formula  space group  method  result
MnIrCoSn  No. 216  MVS  mean density of states in a window of roughly ±0.2 eV centred on EF 0.303 states/eV per atom; mean Fermi speed 6.278 10⁵ m/s; spin polarisation in the vicinity of the Fermi level 36.45 %; largest atomic spin magnetic moment 3.633 μ_B
Ir₄Ru₅  No. 139  BLYP  mean density of states in a window of roughly ±0.2 eV centred on EF 1.021 states/eV per atom